First-principles data

We ran r²SCAN+rVV10 on monoclinic La2SiO5(010) deposited on cubic TaC(100) (remark: an idealized interface; this method failed its lab check) and found that its inverse interface capacitance with frozen ions is 1.9 m²/F and its added equivalent oxide thickness with frozen ions is 0.7 Å.
When a crystalline Ti3NbN4/a-HfSiO4 stack, with 4.5 O/nm² at the interface is calculated with DFT (r2SCAN) (remark: a learned potential made the glass; this method failed its lab check), the effective work function is 5.497 eV.
When Pm-3m TiRu(100) on Pca21 HfO2(100) is calculated with r²SCAN+rVV10, the shortest distance across is 1.88 Å and the interface dipole is -0.48 eV.
We ran r²SCAN+rVV10 on hexagonal K3As(0001) deposited on cubic SrS(100) and found that its work of separation is 0.29 J/m², its shortest distance across is 3.07 Å and its interface dipole is -0.60 eV.
When the CaAu5/4H-SiC(0001) contact is calculated with DFT (r2SCAN), the interface energy is 1.52 J/m².
We ran r²SCAN+rVV10 with HSE06 band edges on hexagonal MoS2(0001) on cubic GaP(110) and found that its valence offset (film less substrate) is 0.19 eV and its conduction offset (film less substrate) is -0.57 eV.
When Pnma Ni2Si(001) on R-3 BaSnF6(01-12) is calculated with r²SCAN+rVV10 with HSE06 band edges (remark: this method failed a lab check: a barrier's change between two metals on one substrate), the electron barrier is 1.08 eV and the hole barrier is 6.67 eV.
We ran r²SCAN+rVV10 with HSE06 band edges on a hexagonal Ti(10-10)/tetragonal NbO2(100) stack (remark: this method failed a lab check: a barrier's change between two metals on one substrate) and found that its electron barrier is 0.56 eV and its hole barrier is 0.96 eV.
We ran r²SCAN+rVV10 on W(110) (Im-3m) deposited on cubic AlP(110) and found that its shortest distance across is 2.44 Å and its interface dipole is 0.57 eV.
When orthorhombic CaAg(001) deposited on hexagonal CaTa4O11(11-20) is calculated with r²SCAN+rVV10, the shortest distance across is 2.20 Å and the interface dipole is -1.69 eV.
When the Hg0.125Zn0.875Se0.5625Te0.4375/ZnSeTe (Te content 50%) heterojunction, (001) orientation, at the in-plane lattice constant of InP is calculated with HSE06 with spin–orbit coupling, the electron barrier from the first layer into the second is 0.385 eV, the hole barrier from the first layer into the second is -0.005 eV, the calculated first layer's gap is 1.558 eV and the calculated second layer's gap is 1.938 eV.
We ran r²SCAN+rVV10 on hexagonal Co(0001) deposited on cubic Co2MnSn(111) and found that its work of separation is 4.34 J/m², its shortest distance across is 2.26 Å and its contact potential is 1.03 eV.